Simulation summary

| Crystal | Space group | Functional | Result |
|---|---|---|---|
| IrNi₂Ba | R3̄m | DFT (r2SCAN) | distance between the nearest nickel and iridium atoms 2.44 Å; distance between the nearest barium and nickel atoms 2.93 Å |
| MnKCs₂As₂ | Ibam | r2SCAN+rVV10 | distance between the nearest manganese and arsenic atoms 2.55 Å; distance between the nearest potassium and arsenic atoms 3.27 Å; distance between the nearest cesium and arsenic atoms 3.60 Å |
| Sn₂Au₉La₃ | Immm | DFT (r2SCAN) | minimum Au–Au interatomic distance 2.70 Å; distance between the nearest gold and tin atoms 2.78 Å; distance between the nearest lanthanum and gold atoms 3.23 Å |
| Pd₃CoFe₂ | Cmmm | DFT (r2SCAN) | distance between the nearest iron and palladium atoms 2.63 Å; distance between the nearest iron and cobalt atoms 2.65 Å |
| Zr4Ge3Si | Pm | DFT (r2SCAN) | distance between the nearest germanium and silicon atoms 2.56 Å; minimum Ge–Ge interatomic distance 2.64 Å; distance between the nearest zirconium and germanium atoms 2.73 Å; distance between the nearest zirconium and silicon atoms 2.74 Å |
| CsBr2F11 | I4/mcm | DFT (r2SCAN) | distance between the nearest bromine and fluorine atoms 1.75 Å; distance between the nearest cesium and fluorine atoms 3.07 Å |
| TaMgLaBaO₆ | F4̄3m | DFT (r2SCAN) | distance between the nearest tantalum and oxygen atoms 1.98 Å; distance between the nearest magnesium and oxygen atoms 2.05 Å; distance between the nearest barium and oxygen atoms 2.85 Å; distance between the nearest lanthanum and oxygen atoms 2.85 Å |
| SrIrGa3 | I4mm | DFT (r2SCAN) | distance between the nearest iridium and gallium atoms 2.44 Å; distance between the nearest strontium and gallium atoms 3.28 Å |
| LiNaGe₂Cl₆ | R3 | r2SCAN+rVV10 | distance between the nearest germanium and chlorine atoms 2.38 Å; distance between the nearest lithium and chlorine atoms 2.50 Å; distance between the nearest sodium and chlorine atoms 2.67 Å |
| Mg2Rh2IrZn5 | P4/mbm | DFT (r2SCAN) | distance between the nearest rhodium and zinc atoms 2.50 Å; distance between the nearest magnesium and rhodium atoms 2.53 Å; distance between the nearest iridium and zinc atoms 2.67 Å |
| In₃Pd₄Ba₂Sb | P4̄m2 | DFT (r2SCAN) | distance between the nearest palladium and indium atoms 2.72 Å; distance between the nearest palladium and antimony atoms 2.74 Å; distance between the nearest barium and palladium atoms 3.52 Å |
| Fr2LiAsS4 | Cmc21 | r2SCAN+rVV10 | distance between the nearest arsenic and sulfur atoms 2.17 Å; distance between the nearest lithium and sulfur atoms 2.39 Å; distance between the nearest francium and sulfur atoms 3.54 Å |